{"compound": "α-cristobalite SiO2 (101) slab, OCH3 coverage 4.9 nm⁻²", "system": "etch step (*O)3Si(OCH3) + HF(g) + HF(g) → (*O)2SiF(OCH3) + *OH + HF(g) (HF breaking the Si-O back bond, with a second HF as the proton's relay), simulation box with 1.63 nm² in-plane area", "method": "r2SCAN+rVV10", "remark": "this method missed its lab check on barriers", "reaction barrier measured from the adsorbed initial state [eV]": 1.15, "E(TS) − E(separated reactants) [eV]": 0.10, "backward barrier from the surface-bound products [eV]": 0.25}